At the ωB97M-V//r2SCAN+rVV10 level, GaEt3 adsorbed on Si(100)-(2×1), with one OH and one H on each dimer, and every OH on the same side of the row (coverage 0.85 per nm², intact) (remark: not checked against measurements) shows an adsorption energy, defined as E(adsorbate/surface) − E(surface) − E(free adsorbate) of -1.09 eV.
At the r2SCAN+rVV10 level, pyridine adsorbed on amorphous SiO2 with 4.1 F per nm² (undissociated, 0.69 molecules/nm²) (remark: not checked against measurements; one small patch, and a learned potential made the glass; the surface is metastable, as it has a lower form) shows an adsorption energy, defined as E(adsorbate/surface) − E(surface) − E(free adsorbate) of -0.68 eV.
According to ωB97M-V//r2SCAN+rVV10, SiMe3(NMe2) adsorbed on aminated monoclinic HfO2(001), with 3.8 bridging NH2 and 3.8 bridging OH per nm² (undissociated, 0.95 molecules/nm²) (remark: not checked against measurements; the surface is metastable, as it has a lower form) has an adsorption energy, defined as E(adsorbate/surface) − E(surface) − E(free adsorbate) of -0.78 eV.
According to optB88-vdW//rev-vdW-DF2, the O-precovered (12.1 atoms/nm²) Si termination of tetragonal MoSi2(112) with one Br adatom added (simulation cell of 1.24 nm² in the surface plane) (remark: the same calculation in rev-vdW-DF2 missed its lab check on clean surfaces; the surface itself rearranges; the layer has a lower arrangement that the search missed; may include a further rebuilding of the surface) has an energy of adsorption (negative = exothermic) of -2.92 eV and a change in adsorption energy relative to the clean surface (positive = weaker binding) of 0.34 eV.
According to RPBE//rev-vdW-DF2, H2O adsorbed on Ru(10-15) precovered with 8.9 O per nm² (1.35 nm² cell) (remark: the same calculation in rev-vdW-DF2 missed its lab check on clean surfaces; the layer rearranges into a higher form than its reference, and a lower one may exist; the search may have missed a lower arrangement of the layer) has an energy of adsorption (negative = exothermic) of -0.44 eV and a change in adsorption energy relative to the clean surface (positive = weaker binding) of -0.03 eV.
At the RPBE//rev-vdW-DF2 level, F atom adsorbed on the N/Ti-terminated (100) surface of TiN (remark: the same calculation in rev-vdW-DF2 missed its lab check) shows an energy of adsorption (negative = exothermic) of -5.14 eV and a formation energy referenced to gas-phase HF and H2 of -1.46 eV.
At the rev-vdW-DF2 level, CH3C(CH3)NCCH on Co/Si-terminated CoSi(100) (remark: this method missed its lab check) shows an energy of adsorption (negative = exothermic) of -2.64 eV and a formation energy taking CH4(g), NH3(g) and H2(g) as reference states of 5.27 eV.
At the HSE06-D3//r2SCAN+rVV10 level, AlHMe2 adsorbed on hydroxylated monoclinic ZrO2(-111), with 4.5 bridging OH per nm² (undissociated, 0.75 molecules/nm²) (remark: not checked against measurements; counts from the monomer, though the vapour can be largely dimers; a bond of the surface opens) shows an adsorption energy, defined as E(adsorbate/surface) − E(surface) − E(free adsorbate) of -2.93 eV.
According to rev-vdW-DF2//r2SCAN+rVV10, AsH3 adsorbed on clean Ge(100)-(2×2), primitive cell, buckled dimers (undissociated, 0.78 molecules/nm²) (remark: the same calculation in r2SCAN+rVV10 missed its lab check; at best metastable, as a reacted form is lower in r2SCAN+rVV10) has an adsorption energy, defined as E(adsorbate/surface) − E(surface) − E(free adsorbate) of -0.62 eV.
At the rev-vdW-DF2//r2SCAN+rVV10 level, CF2 adsorbed on bare α-Al2O3(0001) (coverage 0.73 per nm², intact) (remark: not checked against measurements; at best metastable, as a reacted form is lower in r2SCAN+rVV10) shows an adsorption energy, defined as E(adsorbate/surface) − E(surface) − E(free adsorbate) of -1.27 eV.
According to ωB97M-V//r2SCAN+rVV10, adsorbed AlCl3 on clean In0.5Ga0.5As(110) (undissociated, 0.69 molecules/nm²) (remark: the same calculation in r2SCAN+rVV10 missed its lab check; the alloy is an ordered stand-in; counts from the monomer, though the vapour can be largely dimers) has an adsorption energy, defined as E(adsorbate/surface) − E(surface) − E(free adsorbate) of -2.23 eV.
At the rev-vdW-DF2 level, O3 coadsorbed with acac on Ir(111) (acac preadsorbed at 3.1 nm⁻²) (1.61 nm² cell, acac: acetylacetonate) (remark: this method missed its lab check on clean surfaces; the layer rearranges into a higher form than its reference, and a lower one may exist; an adsorbed state may be short-lived; it may split as it lands; the layer has a lower arrangement that the search missed; the search may have missed a lower arrangement of the layer) shows an energy of adsorption (negative = exothermic) of -2.72 eV.
At the rev-vdW-DF2 level, the BH2Cl adsorbate on Mo(111) (remark: this method missed its lab check; some starts fell apart, so it may be short-lived) shows an energy of adsorption (negative = exothermic) of -2.55 eV and a formation energy taking BH3(g), HCl(g) and H2(g) as reference states of -3.51 eV.
According to RPBE//rev-vdW-DF2, atomic I adsorbed on Al-terminated θ-CuAl2(001) precovered with 10.9 Al per nm² (simulation cell of 1.46 nm² in the surface plane) (remark: the same calculation in rev-vdW-DF2 missed its lab check on clean surfaces) has an energy of adsorption (negative = exothermic) of -2.52 eV and a change in adsorption energy relative to the clean surface (positive = weaker binding) of -0.14 eV.
According to r2SCAN+rVV10, adsorbed N2O on clean NiAl(110) (undissociated, 1.08 molecules/nm²) (remark: this method missed its lab check; at best metastable, as a reacted form is lower in r2SCAN+rVV10) has an adsorption energy, defined as E(adsorbate/surface) − E(surface) − E(free adsorbate) of -1.37 eV.
According to RPBE-D3//r2SCAN+rVV10, AlMe3 adsorbed on fluorinated bixbyite In2O3(111), with 10.1 F per nm² (undissociated, 0.56 molecules/nm²) (remark: not checked against measurements; partly dissociated, with a bond stretched by over 18%; one of several forms of this termination; counts from the monomer, though the vapour can be largely dimers; at best metastable, as a reacted form is lower in r2SCAN+rVV10) has an adsorption energy, defined as E(adsorbate/surface) − E(surface) − E(free adsorbate) of -1.78 eV.
At the RPA+rSE@PBEsol//r2SCAN+rVV10 level, HfCl4 adsorbed on bare anatase TiO2(101) (coverage 0.86 per nm², intact) (remark: not checked against measurements) shows an adsorption energy, defined as E(adsorbate/surface) − E(surface) − E(free adsorbate) of -3.20 eV.
At the ωB97M-V//r2SCAN+rVV10 level, NH2/GaN(0001) with OH and H2O on the top-layer Ga atoms in a 3:1 ratio (undissociated, 0.95 molecules/nm²) (remark: not checked against measurements; the slab has an unscreened polarization field; the surface is metastable, as it has a lower form) shows an adsorption energy, defined as E(adsorbate/surface) − E(surface) − E(free adsorbate) of -0.27 eV.
According to vdW-DF2, 3-hexyne adsorbed on bare Cu(111) (undissociated, 0.67 molecules/nm²) (remark: the same calculation in r2SCAN+rVV10 missed its lab check) has an adsorption energy, defined as E(adsorbate/surface) − E(surface) − E(free adsorbate) of -0.27 eV.
At the ωB97M-V//r2SCAN+rVV10 level, EtCOOH adsorbed on β-Si3N4(0001) with 6.0 NH2 and 6.0 NH per nm² (coverage 0.67 per nm², intact) (remark: not checked against measurements) shows an adsorption energy, defined as E(adsorbate/surface) − E(surface) − E(free adsorbate) of -0.71 eV.
At the RPBE-D3//r2SCAN+rVV10 level, InCp adsorbed on bare β-Ga2O3(010) (undissociated, 0.73 molecules/nm²) (remark: not checked against measurements; partly dissociated, with a bond stretched by over 18%; the surface is metastable, as it has a lower form) shows an adsorption energy, defined as E(adsorbate/surface) − E(surface) − E(free adsorbate) of -1.90 eV.
According to HSE06-D3//r2SCAN+rVV10, HBr adsorbed on a free monolayer of h-BN (coverage 0.74 per nm², intact) (remark: not checked against measurements) has an adsorption energy, defined as E(adsorbate/surface) − E(surface) − E(free adsorbate) of -0.22 eV.